Formula & Space group & Functional & Volume [Å³/atom] \\
\hline
Y$_{5}$Si & C2/m & PBEsol & 29.0 \\